Calculated properties

We ran RPBE//rev-vdW-DF2 on the formation of NH2* and H* from NH3* on the Ru(10-15) slab with Cp preadsorbed at a surface density of 1.8 nm⁻² (A = 1.69 nm²) (remark: the clean surface's cell may differ in width) and found that its TS energy shift, covered minus clean surface, gas-referenced is 0.51 eV. We ran rev-vdW-DF2 on the reaction Rh(EtCp)(cod)* + O* → Rh(cyclo[C(CHCH3)CHCHCHCH])(cod)* + OH* on Rh(211) precovered with 7.9 O per nm² (1.78 nm² cell, cod: 1,5-cyclooctadiene) (remark: this method missed its lab check on clean surfaces' barriers; the layer rearranges into a higher form than its reference, and a lower one may exist; it binds differently on the clean surface; the clean surface's cell may differ in width) and found that its TS energy shift, covered minus clean surface, gas-referenced is 2.55 eV. We ran RPBE//rev-vdW-DF2 on the reaction MoH2Cp2* → MoHCp2* + H* on Mo(321) precovered with 1.8 (Cp) per nm² (A = 1.67 nm²) and found that its TS energy shift, covered minus clean surface, gas-referenced is 1.84 eV.